According to LDA + Kubo-Greenwood on PBEsol geometries, randomly distributed substitutional Si on Mo sites in tetragonal MoSi2 (I4/mmm) (10% of Mo sites, equivalent to 3.2 per 100 total lattice sites, no thermal vibrations, isotropic average) (remark: not checked against measurements; the true value may be far higher, owing to localization; the host has few or slow carriers, so it may be off severalfold) has a residual electrical resistivity of 306 μΩ·cm and a residual resistivity per unit defect concentration of 96 μΩ cm per % of sites.
At the LDA + Kubo-Greenwood on PBEsol geometries level, randomly placed H atoms on N sites in HfN (Fm-3m) (5.8 per 100 lattice sites, or 12% of the N sites, atoms at rest, averaged over directions) (remark: not checked against measurements) shows a residual electrical resistivity of 64.8 μΩ·cm and a residual resistivity per unit defect concentration of 11 μΩ cm per % of sites.
At the r2SCAN + Kubo-Greenwood on PBEsol geometries level, the amorphous phase of ZrAl (melt-quenched, static structure) (remark: this method missed its lab check on glasses; a learned potential made the glass) shows a ρ_0 of 192 μΩ·cm.
According to PBEsol + Kubo-Greenwood, vacancies created by randomly removing Ni atoms in orthorhombic NiAl3 (Pnma) (25% of Ni sites, equivalent to 6.2 per 100 total lattice sites, no thermal vibrations, isotropic average) (remark: not checked against measurements) has a residual electrical resistivity of 31.8 μΩ·cm and a residual resistivity per unit defect concentration of 5.1 μΩ cm per % of sites.
At the LDA + Kubo-Greenwood on PBEsol geometries level, B atoms dispersed at random in the lattice interstices of cubic Ta (Im-3m) (defect-to-lattice-site ratio 6.0:100, frozen ions, orientationally averaged) (remark: not checked against measurements) shows a residual electrical resistivity of 32.3 μΩ·cm and a residual resistivity per unit defect concentration of 5.4 μΩ cm per % of sites.
At the PBEsol + Kubo-Greenwood level, randomly distributed substitutional Al on Ta sites in cubic TaC (Fm-3m) (12% of Ta sites, equivalent to 5.8 per 100 total lattice sites, no thermal vibrations, isotropic average) (remark: not checked against measurements) shows a residual electrical resistivity of 25.4 μΩ·cm and a residual resistivity per unit defect concentration of 4.4 μΩ cm per % of sites.
At the LDA + Kubo-Greenwood on PBEsol geometries level, O atoms dispersed at random in the lattice interstices of cubic AlIr (Pm-3m) (defect-to-lattice-site ratio 6.1:100, frozen ions, orientationally averaged) (remark: not checked against measurements; spin-orbit coupling, which is left out, would probably raise it; a cell changed shape, which a film might not allow; not fully relaxed) shows a residual electrical resistivity of 152 μΩ·cm and a residual resistivity per unit defect concentration of 25 μΩ cm per % of sites.
At the r2SCAN + Kubo-Greenwood on PBEsol geometries level, vacancies created by randomly removing Ta atoms in cubic TaN (Fm-3m) (24% of Ta sites, equivalent to 12.0 per 100 total lattice sites, no thermal vibrations, isotropic average) (remark: not checked against measurements; the true value may be far higher, owing to localization; the perfect host distorts too; part may come from the host's own distortion) shows a residual electrical resistivity of 326 μΩ·cm and a residual resistivity per unit defect concentration of 27 μΩ cm per % of sites.
According to PBEsol + Kubo-Greenwood, chemical (antisite) disorder in tetragonal Mo5Si3 (I4/mcm) (long-range order parameter S = 0.76, with 1 fully ordered and 0 fully disordered, static lattice, directionally averaged) (remark: not checked against measurements; may be somewhat high, as the method gives the perfect crystal a resistivity too) has a residual electrical resistivity of 136 μΩ·cm.
At the PBEsol + Kubo-Greenwood level, randomly placed interstitial C atoms in NiSi2 (Fm-3m) (2.9 per 100 lattice sites, atoms at rest, averaged over directions) (remark: not checked against measurements; over 15% unsure, as the sampled cells differ; many defects may have changed form on relaxing) shows a residual electrical resistivity of 64.9 μΩ·cm and a residual resistivity per unit defect concentration of 22 μΩ cm per % of sites.
At the LDA + Kubo-Greenwood on PBEsol geometries level, vacancies created by randomly removing Al atoms in tetragonal Al3Ru2 (I4/mmm) (5% of Al sites, equivalent to 3.0 per 100 total lattice sites, no thermal vibrations, isotropic average) (remark: not checked against measurements) shows a residual electrical resistivity of 49.1 μΩ·cm and a residual resistivity per unit defect concentration of 16 μΩ cm per % of sites.
According to PBEsol + Kubo-Greenwood, C atoms dispersed at random in the lattice interstices of hexagonal Ti (P6_3/mmc) (defect-to-lattice-site ratio 6.2:100, frozen ions, orientationally averaged) (remark: not checked against measurements) has a residual electrical resistivity of 86.2 μΩ·cm and a residual resistivity per unit defect concentration of 14 μΩ cm per % of sites.
At the r2SCAN + Kubo-Greenwood on PBEsol geometries level, randomly distributed substitutional O on N sites in tetragonal W2N (I4_1/amd) (19% of N sites, equivalent to 6.2 per 100 total lattice sites, no thermal vibrations, isotropic average) (remark: not checked against measurements) shows a residual electrical resistivity of 36.8 μΩ·cm and a residual resistivity per unit defect concentration of 5.9 μΩ cm per % of sites.
According to LDA + Kubo-Greenwood on PBEsol geometries, randomly distributed substitutional Ge on Si sites in orthorhombic NiSi (Pnma) (24% of Si sites, equivalent to 12.0 per 100 total lattice sites, no thermal vibrations, isotropic average) (remark: not checked against measurements; the extrapolation to zero broadening is over 20% unsure; may be somewhat high, as the method gives the perfect crystal a resistivity too) has a residual electrical resistivity of 5.2 μΩ·cm and a residual resistivity per unit defect concentration of 0.43 μΩ cm per % of sites.
At the r2SCAN + Kubo-Greenwood on PBEsol geometries level, randomly distributed substitutional Rh on Al sites in cubic AlRh (Pm-3m) (24% of Al sites, equivalent to 11.8 per 100 total lattice sites, no thermal vibrations, isotropic average) (remark: not checked against measurements; a cell changed shape, which a film might not allow) shows a residual electrical resistivity of 165 μΩ·cm and a residual resistivity per unit defect concentration of 14 μΩ cm per % of sites.
At the LDA + Kubo-Greenwood on PBEsol geometries level, randomly distributed substitutional N on C sites in hexagonal WC (P-6m2) (6% of C sites, equivalent to 2.9 per 100 total lattice sites, no thermal vibrations, isotropic average) (remark: not checked against measurements; the extrapolation to zero broadening is over 20% unsure; the cells have too few levels near the Fermi level for a sure extrapolation; may be somewhat high, as the method gives the perfect crystal a resistivity too) shows a residual electrical resistivity of 5.8 μΩ·cm and a residual resistivity per unit defect concentration of 2.0 μΩ cm per % of sites.
According to LDA + Kubo-Greenwood on PBEsol geometries, randomly placed Mo vacancies in Mo2N (I41/amd) (3.1 per 100 lattice sites, or 5% of the Mo sites, atoms at rest, averaged over directions) (remark: not checked against measurements; the perfect host distorts too; even the perfect host changes shape in PBEsol, so it may not keep this structure) has a residual electrical resistivity of 90.1 μΩ·cm and a residual resistivity per unit defect concentration of 29 μΩ cm per % of sites.
According to PBEsol + Kubo-Greenwood, B atoms dispersed at random in the lattice interstices of cubic Al (Fm-3m) (defect-to-lattice-site ratio 2.9:100, frozen ions, orientationally averaged) (remark: not checked against measurements) has a residual electrical resistivity of 7.0 μΩ·cm and a residual resistivity per unit defect concentration of 2.4 μΩ cm per % of sites.
According to r2SCAN + Kubo-Greenwood on PBEsol geometries, randomly placed interstitial O atoms in Rh (Fm-3m) (2.9 per 100 lattice sites, atoms at rest, averaged over directions) (remark: not checked against measurements) has a residual electrical resistivity of 10.6 μΩ·cm and a residual resistivity per unit defect concentration of 3.7 μΩ cm per % of sites.
At the LDA + Kubo-Greenwood on PBEsol geometries level, randomly placed Ni vacancies in Ni2Si (Pnma) (6.2 per 100 lattice sites, or 9% of the Ni sites, atoms at rest, averaged over directions) (remark: not checked against measurements) shows a residual electrical resistivity of 55.7 μΩ·cm and a residual resistivity per unit defect concentration of 8.9 μΩ cm per % of sites.
According to r2SCAN + Kubo-Greenwood on PBEsol geometries, randomly distributed substitutional Al on Ti sites in tetragonal AlTi (P4/mmm) (12% of Ti sites, equivalent to 5.9 per 100 total lattice sites, no thermal vibrations, isotropic average) (remark: not checked against measurements) has a residual electrical resistivity of 69.8 μΩ·cm and a residual resistivity per unit defect concentration of 12 μΩ cm per % of sites.
According to PBEsol + Kubo-Greenwood, randomly placed W atoms on Si sites in WSi2 (I4/mmm) (3.2 per 100 lattice sites, or 5% of the Si sites, atoms at rest, averaged over directions) (remark: not checked against measurements; the host has few or slow carriers, so it may be off severalfold; spin-orbit coupling, which is left out, would probably raise it) has a residual electrical resistivity of 276 μΩ·cm and a residual resistivity per unit defect concentration of 87 μΩ cm per % of sites.
According to PBEsol + Kubo-Greenwood, chemical (antisite) disorder in orthorhombic IrSi (Pnma) (long-range order parameter S = 0.90, with 1 fully ordered and 0 fully disordered, static lattice, directionally averaged) (remark: not checked against measurements; part may come from the host's own distortion; a cell changed shape, which a film might not allow) has a residual electrical resistivity of 233 μΩ·cm.
At the r2SCAN + Kubo-Greenwood on PBEsol geometries level, randomly distributed substitutional Nb on Si sites in hexagonal NbSi2 (P6_222) (18% of Si sites, equivalent to 12.2 per 100 total lattice sites, no thermal vibrations, isotropic average) (remark: not checked against measurements) shows a residual electrical resistivity of 200 μΩ·cm and a residual resistivity per unit defect concentration of 16 μΩ cm per % of sites.
According to r2SCAN + Kubo-Greenwood on PBEsol geometries, chemical (antisite) disorder in cubic V3Si (Pm-3n) (long-range order parameter S = 0.75, with 1 fully ordered and 0 fully disordered, static lattice, directionally averaged) (remark: not checked against measurements) has a residual electrical resistivity of 112 μΩ·cm.
At the PBEsol + Kubo-Greenwood level, randomly placed P atoms on Cu sites in Cu (Fm-3m) (12.0 per 100 lattice sites, atoms at rest, averaged over directions) (remark: not checked against measurements) shows a residual electrical resistivity of 63.3 μΩ·cm and a residual resistivity per unit defect concentration of 5.3 μΩ cm per % of sites.
According to r2SCAN + Kubo-Greenwood on PBEsol geometries, chemical (antisite) disorder in trigonal Al3Pd2 (P-3m1) (long-range order parameter S = 0.75, with 1 fully ordered and 0 fully disordered, static lattice, directionally averaged) (remark: not checked against measurements) has a residual electrical resistivity of 67.9 μΩ·cm.
According to LDA + Kubo-Greenwood on PBEsol geometries, vacancies created by randomly removing Lu atoms in cubic LuAl2 (Fd-3m) (18% of Lu sites, equivalent to 5.9 per 100 total lattice sites, no thermal vibrations, isotropic average) (remark: not checked against measurements) has a residual electrical resistivity of 90.2 μΩ·cm and a residual resistivity per unit defect concentration of 15 μΩ cm per % of sites.
According to LDA + Kubo-Greenwood on PBEsol geometries, vacancies created by randomly removing Si atoms in orthorhombic RhSi (Pnma) (6% of Si sites, equivalent to 3.0 per 100 total lattice sites, no thermal vibrations, isotropic average) (remark: not checked against measurements; may be somewhat high, as the method gives the perfect crystal a resistivity too; the host has few or slow carriers, so it may be off severalfold) has a residual electrical resistivity of 152 μΩ·cm and a residual resistivity per unit defect concentration of 51 μΩ cm per % of sites.
At the LDA + Kubo-Greenwood on PBEsol geometries level, the amorphous phase of CaSi2 (melt-quenched, static structure) (remark: the same calculation in r2SCAN missed its lab check on glasses; the true value may be far higher, owing to localization; such Si-rich glasses come out far too low; functionals differ widely on it; a learned potential made the glass) shows a ρ_0 of 645 μΩ·cm.
According to PBEsol + Kubo-Greenwood, vacancies created by randomly removing N atoms in cubic TiN (Fm-3m) (12% of N sites, equivalent to 5.8 per 100 total lattice sites, no thermal vibrations, isotropic average) (remark: not checked against measurements) has a residual electrical resistivity of 77.8 μΩ·cm and a residual resistivity per unit defect concentration of 13 μΩ cm per % of sites.
According to LDA + Kubo-Greenwood on PBEsol geometries, randomly distributed substitutional Al on Cu sites in monoclinic AlCu (C2/m) (6% of Cu sites, equivalent to 3.0 per 100 total lattice sites, no thermal vibrations, isotropic average) (remark: not checked against measurements; the extrapolation to zero broadening is over 20% unsure) has a residual electrical resistivity of 8.3 μΩ·cm and a residual resistivity per unit defect concentration of 2.8 μΩ cm per % of sites.